Calculated properties

Calculations on Pca21-phase Hf₀.₅Zr₀.₅O₂ doped with 12.5% Y and 6.25% Ti (cation-site basis) and containing 3.12% compensating O vacancies (O-site basis) (cell relaxed to zero stress, single Hf₁₃Zr₁₃Y₄Ti₂O₆₂ SQS, all units switched together through Pbcm, oxygen penetrating the cation planes) with r²SCAN+rVV10 (remark: not checked against measurements) yield a switching barrier of 145.0 meV per formula unit, an energy of the reversed state relative to the start, with the dopants left in place of 39.2 meV per formula unit and a spontaneous polarization (half the charge switched along c) of 70.4 μC/cm².

Calculations on the reaction [C5H6O2]H* + Ru(EtCp)(dmpd) → [C5H6O2]Ru(EtCp)* + Hdmpd (Ru(EtCp)(dmpd) = (2,4-dimethylpentadienyl)(ethylcyclopentadienyl)ruthenium) at a full inhibitor layer of acetylacetone (enol) (bound by Hacac → C5H7O2* + ½ H2; 2.5 per nm²), less one molecule per cell, on Ru (0001), bare (lateral cell area 1.57 nm², under 10 Pa of gas) with transition-state theory on r²SCAN+rVV10 (remark: not checked against measurements; the product can fall back, so it assumes a further step that takes 1 s; with estimated vibrations) yield a log10 of the net rate per site in s⁻¹, ignoring competing reactions (150 °C) of -18.7, a log10 of the net rate per site in s⁻¹, ignoring competing reactions (250 °C) of -17.4 and a log10 of the net rate per site in s⁻¹, ignoring competing reactions (350 °C) of -14.7.

With LAK on r²SCAN geometries, we obtain for an O atom (bonded to 2 In and 2 Zn at 1.97 to 2.23 Å) in low-density amorphous InGaZnO₄ (5.24 g/cm³) (defect-free, melt-quenched sample 4) (remark: such values missed their lab check; a learned potential made the glass) a quadrupole coupling C_Q of ¹⁷O of -2.00 MHz.

With transition-state theory on r²SCAN+rVV10, we obtain for an isolated Ir adatom on Ir(111) with 0.25 ML of Sn substituted into the surface layer (remark: not checked against measurements; the added element's arrangement is assumed; the prefactor is assumed, and may be tenfold off) a rate per path of exchange with a surface atom (25 °C) of 40 s⁻¹, a rate per path of exchange with a surface atom (100 °C) of 4900 s⁻¹, a rate per path of exchange with a surface atom (250 °C) of 1.2e+06 s⁻¹ and a rate per path of exchange with a surface atom (400 °C) of 2.5e+07 s⁻¹.

With r²SCAN + T-matrix, we obtain for an indium atom occupying an aluminum lattice site in α-alumina (space group R3̄c) (q = -2, In displaced from the lattice site after relaxation) (remark: not checked against measurements; the defect's scattering is probably a little low; a weak resonance can come from the cell's size) a resonant phonon-scattering frequency of 3.3 THz.

Calculations on Lu/Ta co-substituted HfO₂ (monoclinic, P21/c) with cation fractions of 12.5% and 12.5%, respectively (zero pressure, one Hf₂₄Lu₄Ta₄O₆₄ SQS) with r²SCAN+rVV10 yield a density of 10.181 g/cm³ and an effective polar phonon frequency of 339 cm-1.

Calculations on an iron substitutional in cubic molybdenum (space group Im3̄m) with PBEsol yield a local magnetic moment of the Fe defect atom along the cell's of 2.30 μB.

With optB88-vdW//rev-vdW-DF2, we obtain for the decomposition step of surface-bound cyclic CH(O)CH₂CHCHCHCH₂CH₂CH to cyclic CH₂CH₂CHCHCH₂CHCHCH plus adsorbed O on Cu(111) (remark: the same calculation in rev-vdW-DF2 missed its lab check) an activation barrier from the adsorbed reactant of 0.79 eV.

Calculations on the Co(Me-amd)2/AlCl₃/H₂ thermal ALD sequence for CoAl on the Al/Co-terminated CoAl(110) surface (doses: 10 Pa for 2 s then 100 Pa for 10 s then 100 Pa for 10 s, with 5 s purges, Me-amd: N,N'-dimethylacetamidinate) with a mean-field microkinetic model on RPBE//rev-vdW-DF2 (worse than guessing on published processes) (remark: this model missed its lab check; the model has no sink for the precursor's carbon, so any that stays limits growth; no growth of CoAl, with solid AlN favoured; that may be false, as this functional puts deposition too far uphill; not yet steady) yield a net Al growth per cycle (100 °C) of 0.00 atoms/nm² and a net Co growth per cycle (100 °C) of 0.028 atoms/nm².

Calculations on YCoGe2 (space group Cmcm) (r2SCAN structure, axes c < a < b) with LAK yield a ballistic conductance per area (across the (111) plane) of 0.643 ×10¹⁵ S/m².

With r²SCAN+rVV10//rev-vdW-DF2, we obtain for Mo(N(CH3)2)2 adsorbed on Si-terminated hexagonal MoSi2(10-11) (remark: the same calculation in rev-vdW-DF2 missed its lab check) a formation energy (against Mo(s), CH4(g), NH3(g) and H2(g)) of 2.82 eV.

Calculations on hexagonal Ni₇Y₃B₂ (space group P6₃/mmc) (r²SCAN geometry) with PBEsol yield a ballistic conductance per area (across the (0001) plane) of 0.381 ×10¹⁵ S/m², a ballistic conductance per area (across the (10-10) plane) of 0.358 ×10¹⁵ S/m², a ballistic conductance per area (across the (11-20) plane) of 0.359 ×10¹⁵ S/m² and a ballistic conductance per area (across the (10-11) plane) of 0.369 ×10¹⁵ S/m².

Calculations on the reaction H2O* + O* → 2 OH* on Sc/Si-terminated ScSi(010) (axes c < a < b) with rev-vdW-DF2 (remark: not checked against measurements; the program warned about an electronic state) yield a reaction energy (each species adsorbed separately) of -1.20 eV.

Calculations on a Zn atom (bonded to 5 O; to 6 O without the defect; 3.64 Å from the defect) at interstitial H (charge -1; as a hydroxyl; nearest metals Zn at 2.3 Å, Ga at 2.4 Å, Ga at 2.4 Å, In at 2.8 Å and In at 3.2 Å) in In-Ga-Zn oxide (amorphous, 1:3:2 metal atomic ratio) with r²SCAN (remark: not checked against measurements; a learned potential made the glass; metals trap two of the electrons, and in HSE06 such forms are almost never as stable as charge +1; includes a lasting rearrangement of the glass; without the cell's charged background, about 0.2 eV higher per unit of positive charge; with the core hole its sign may differ) yield an initial-state Zn 1s binding-energy shift (relative to its element's mean in the defect-free film) of -0.04 eV and an initial-state Zn 1s binding-energy shift (relative to the same atom without the defect) of 0.42 eV.

Calculations on a Ga atom (bonded to 4 O; 3.93 Å from the defect) at an O vacancy holding two H (charge 0; as two H on metals; the missing O was bonded to 3 Ga; nearest metals Ga at 2.0 Å, Ga at 2.0 Å, Ga at 2.5 Å, Ga at 3.2 Å and Ga at 3.6 Å) in a-In-Ga-O (cation ratio In:Ga = 1:5) with LAK on r²SCAN geometries (remark: such values missed their lab check; a learned potential made the glass) yield a quadrupole coupling C_Q of ⁷¹Ga of -13.8 MHz.

Calculations on Si-O scission by HF with HCl (aqueous, SiO₂ modeled as the cluster Si(OSiH₃)F₂-OSiH₃) (3 more waters included explicitly, 1 mol dm⁻³ etchant with its components already associated, proceeds associatively) with r²SCAN-D4/SMD//B3LYP-D4 (remark: this method missed its lab check) yield a Gibbs energy barrier at 25 °C (largest rise from the reactants or any minimum reached first) of 47.9 kJ/mol and a log10 of the Eyring rate per bond in s⁻¹ (25 °C, 1 mol/L of preassociated etchant) of 4.4.

Calculations on fragmentation of a free NiF molecule into the Ni⁻ anion and atomic fluorine upon electron capture with B2GP-PLYP-D3(BJ)//ωB97X-D3(BJ) (remark: not checked against measurements) yield a thermochemical threshold energy at 0 K of 3.33 eV.

With RPBE-D3(0) on r²SCAN+rVV10 geometries, we obtain for one HF molecule on free-standing monolayer 1H-WSe2 with two Se vacancies, one in each face and as close as they can be (remark: r2SCAN+rVV10 missed its lab check on the few such cases measured; the molecule can also react with the sheet) an adsorption energy (in its physisorption well, negative if bound) of -0.400 eV.

With HSE06//r²SCAN+rVV10, we obtain for the reaction OH(surface) + HCl(g) → Cl(surface) + H2O(g) on hydroxylated m-HfO₂(001) (7.6 bridging OH nm⁻²) after exchange of 1.9 OH nm⁻² for Cl (1.05 nm² surface cell) (remark: not checked against measurements) a mean reaction energy (from zero up to this coverage) of -0.09 eV and a mean reaction energy (from 0.9 per nm² up to this coverage) of -0.26 eV.

Calculations on a tungsten atom occupying an aluminum lattice site in cubic aluminum arsenide (charge state +1, 2 unpaired electrons) with r²SCAN + T-matrix (remark: not checked against measurements; the defect's scattering is probably a little low; a weak resonance can come from the cell's size; leaves out scattering by the defect's spin or reorientation) yield a resonant phonon-scattering frequency of 1.9 THz.

Calculations on a Cl atom (bonded to Mo, and to Al of the surface; one of 4 alike) of intact adsorbed MoCl5 on bare NiAl(110) (coverage 1.08 per nm²) with r²SCAN ΔSCF on r²SCAN+rVV10 geometries (remark: not checked against measurements; may be in another magnetic state) yield a core-level Cl 2p3/2 binding-energy shift (relative to Cl bonded to H in gaseous HCl, after adding the adsorbate-free surface's work function) of -4.82 eV, an initial-state part of the Cl 2p3/2 shift (relative to Cl bonded to H in gaseous HCl, after adding the adsorbate-free surface's work function) of 0.11 eV and a final-state (screening) part of the Cl 2p3/2 shift (relative to Cl bonded to H in gaseous HCl, after adding the adsorbate-free surface's work function) of -4.93 eV.

With LDA, we obtain for the antipolar Pbca phase of Hf₀.₅Zr₀.₅O₂ with 6.25% Ti substitution on the cation sublattice (zero pressure, one Hf₁₅Zr₁₅Ti₂O₆₄ SQS) (remark: not checked against measurements) a shortest edge of the pseudocubic cell of 4.947 Å, a middle edge of the pseudocubic cell of 5.000 Å and a longest edge of the pseudocubic cell of 5.177 Å.

Calculations on a ruthenium interstitial defect in zinc blende indium antimonide (space group F4̄3m) with DD-RSH-CAM (remark: an unsure finite-size correction; a lower state may be missing; spin-orbit coupling matters here, and is left out; a less sure level; less sure for a partly filled d or f shell; the guest may have taken a host atom's site; this method missed its lab check) yield a transition level above valence band (+1/0) of 0.14 eV and a transition level below conduction band (+1/0) of 0.29 eV.

Calculations on Ce-substituted HfO₂ with the tetragonal P42/nmc structure and an Ce cation fraction of 6.25% (film constrained in plane to the (001) net of the polar phase, biaxially strained by 0%, own lowest-energy orientation, alloy modeled by one Hf₃₀Ce₂O₆₄ SQS) with r²SCAN+rVV10 (remark: this method missed its lab check) yield an energy relative to the polar Pca21 film of 71.8 meV per formula unit.

Calculations on an ordered alloy with Ge substituting for 1 of 8 Ga atoms in gallium arsenide (space group F4̄3m) (F4̄3m Ga₇GeAs₈ cell, zero net charge, [111] tensile loading, transverse and shear stresses relaxed) with HSE06 on r²SCAN geometries (remark: not checked against measurements; earlier instabilities weren't tested) yield an ideal tensile strength (estimated at r2SCAN's peak strain) of 11.7 GPa.

With r²SCAN+rVV10, we obtain for the band of the O-H stretch of weakly hydrogen-bonded OH bonded to Si (one mode per cell) at the reacting site after the step O-H* + HfCp(NMe2)3 → O-Hf(C5H5)(NMe2)2* + HNMe2 on α-cristobalite SiO2(101) with 4.9 single silanols per nm² (1.6 nm² cell) (remark: not checked against measurements; the product may have lower forms) an infrared intensity (per cell, field normal to the surface) of 0.2 km/mol.

With r²SCAN on r²SCAN+rVV10 geometries, we obtain for the reaction Si-O + HBr → Si-Br + H-O of one molecule with one Si-O bond in bridged organosilica glass (SiCOH) with 25% CH₂ and 75% O bridges (simulated as Si₃₂C₁₆O₄₈H₃₂) (attack on Si bonded to 4 O, cleaving one typical 1.6 Å bond to O that bridges 2 Si at 158°) (remark: barely checked against measurements; the glass is a bond-switching model; probably about 0.2 eV too low, to judge by coupled cluster on molecules; the attacked bond doesn't fully break) a transition-state energy (relative to the free gas and the empty glass) of 1.95 eV and an activation barrier (from the molecule's lowest state beside the bond) of 2.06 eV.

With transition-state theory on r²SCAN+rVV10, we obtain for the reaction O-H* + HfCl4 → O-HfCl3* + HCl at a full inhibitor layer of (dimethylamino)trimethylsilane (bound by SiMe3(NMe2) + H* → SiC3H9* + C2H7N; 2.7 per nm²) on native oxide of molybdenum, modeled as amorphous MoO₃ with 4.1 OH per nm² (lateral cell area 1.46 nm², under 10 Pa of gas) (remark: not checked against measurements; a surface atom is drawn up, over an unknown barrier; from a constrained structure, not a true saddle; one patch of a glass that a learned potential made; the products lie above the transition state; with estimated vibrations) a Arrhenius activation energy of the reaction from the adsorbed state (250 °C) of 0.55 eV, a log10 of the prefactor of the reaction from the adsorbed state in s⁻¹ (250 °C) of 13.1, a log10 of the rate constant of the reaction from the adsorbed state in s⁻¹ (250 °C) of 7.9 and a log10 of the reaction probability per collision (250 °C) of -3.7.

With r²SCAN, we obtain for a hydrogen interstitial defect complexed with a native oxygen interstitial in monoclinic HZO (space group Pc) (polar orthorhombic polymorph, (001) planes occupied alternately by hafnium and zirconium, defect of net charge +1 at the oxygen position 2.04 to 2.16 Å from 2 Zr and 2.13 Å from 1 Hf) a Bader charge of O (one atom 0.9 Å from the defect's centre) of -1.33 e, a Bader charge of O (one atom 1.6 Å from the defect's centre) of -0.71 e, a Bader charge of Zr (one atom 1.7 Å from the defect's centre) of 2.64 e, a Bader charge of O (one atom 2.1 Å from the defect's centre) of -1.34 e, a Bader charge of Hf (one atom 2.2 Å from the defect's centre) of 2.66 e and a Bader charge of O (one atom 2.7 Å from the defect's centre) of -1.34 e.

With r²SCAN-D4/SMD//B3LYP-D4, we obtain for the aqueous cleavage of the Si-Si bond of Si(SiH3)(OH)2-SiH3 (a cluster model of silicon) by HF2⁻ (3 further explicit waters, etchant at 1 mol/L, associative path) (remark: this method missed its lab check) a Gibbs energy of the reactant complex relative to the separated reactants (25 °C) of 4.8 kJ/mol, a Gibbs energy of the first transition state relative to the separated reactants (Si-F forms and 2 H transfers, 25 °C) of 36.9 kJ/mol, a Gibbs energy of the first intermediate relative to the separated reactants (adduct, 25 °C) of 26.9 kJ/mol, a Gibbs energy of the second transition state relative to the separated reactants (Si-Si breaks, 25 °C) of 43.9 kJ/mol, a Gibbs energy of the second intermediate relative to the separated reactants (with the bond broken and a new group on the center, 25 °C) of 23.8 kJ/mol and a Gibbs energy of the product complex relative to the separated reactants (25 °C) of -110.1 kJ/mol.

Calculations on the gas-phase dissociative electron attachment e⁻ + InCl3(OMe2) → InCl2(OMe2) + Cl⁻ with ωB97M-V//ωB97X-D3(BJ) (remark: not checked against measurements) yield a thermochemical threshold energy at 0 K of 0.41 eV.

Calculations on the reaction NbF5(g) + Si2Cl6(g) + 11/2 H2(g) → NbSi2(s) + 6 HCl(g) + 5 HF(g) with ωB97M(2) with measured sublimation enthalpies and rev-vdW-DF2's formation energy of the solid (remark: the same calculation in ωB97M-V missed its lab check) yield a reaction enthalpy at 298 K of 6.55 eV.